1. KAuSeS in I4/m: DFT (PBEsol) volume 25.7 Å³ per atom